First-principles data

Task: estimate the DFT (PBEsol) result for NbTaCaO6 in Cm.
Answer: min. optical phonon freq. at Γ (imag. as negative) 126.5 cm^-1, direction-averaged optical dielectric constant 4.146 and zero-frequency electronic refractive index (directional average) 2.036

Task: estimate the DFT (LDA) result for YAuTe2 in R-3m.
Answer: min. optical phonon freq. at Γ (imag. as negative) 26.69 cm^-1

Task: estimate the DFT (PBEsol) result for ordered In0.8Al0.2P0.2As0.8 in Imm2 (+3% uniaxial strain along [100], other dimensions held).
Answer: min. optical phonon freq. at Γ (imag. as negative) 44.89 cm^-1

Q: What does DFT (r2SCAN) give for Cd2Cu2MgSr in P-3m1?
A: The min. optical phonon freq. at Γ (imag. as negative) is 62.17 cm^-1.